clean NiAl(110) slab, Zn atom (bonded to 2 C, and to 2 Al of the surface) of intact adsorbed ZnMe2, adsorbate coverage of 1.08 per nm²; r2SCAN+rVV10 (remark: at best metastable, as a reacted form is lower); r(Zn-C): 1.98 angstrom; zinc–aluminum bond distance to the surface: 2.69 angstrom; height along the surface normal, measured from the adsorbate-free slab's topmost heavy atom: 2.3 angstrom